Calculated properties

## potassium hexachloromolybdate(III) (No. 225)
PBE results
remark: doubtful: it includes the strain energy of another functional's geometry
formation enthalpy: -1.8 eV/atom

## Co3InN (Pm-3m), -1% uniaxial strain along [111]
RPBE results
theoretical E$_{gap}$: 0.0 eV